Calculated properties

Calculations on SnSb2Te4 in R-3m (+0.75% uniaxial strain along [1-100]) with HSE yield a computed lowest direct band-gap energy E_dir of 0.482 eV.